When V_Ge near the SiO2/Si0.75Ge0.25(001) interface with Si0.75Ge0.25 coherently strained to Si (distance into Si0.75Ge0.25 from interface 1: 2.1 Å, first coordination shell of 1 Ge and 3 Si) is calculated with TASK (remark: one site in one model; the defect moves or rebonds away from this site; includes a wider rearrangement of the stack; the same calculation in HSE06 missed its lab check), the transition level above valence band of Si0.75Ge0.25 (0/-2) is 0.42 eV.
When a Zn atom (neighbours O at 1.84, 1.89 and 2.13 Å; nearest metal Ga at 2.72 Å; 2.14 Å from the defect) at an O vacancy holding one H (charge 0; as H on metal; the missing O was bonded to 2 Ga and 2 Zn; nearest metals Ga at 1.6 Å, Ga at 1.7 Å, Zn at 2.1 Å, Zn at 2.4 Å and Zn at 2.9 Å) in amorphous Ga-Zn oxide (Ga:Zn = 1:1) is calculated with DFT-r2SCAN (remark: not checked against measurements; a learned potential made the glass; the isotropic part lacks core polarization; this form is never the stable one in HSE06), the isotropic ⁶⁷Zn hyperfine coupling is 103 MHz, the principal ⁶⁷Zn hyperfine value (smallest in size) is 93.0 MHz, the principal ⁶⁷Zn hyperfine value (middle in size) is 96.0 MHz and the principal ⁶⁷Zn hyperfine value (largest in size) is 119 MHz.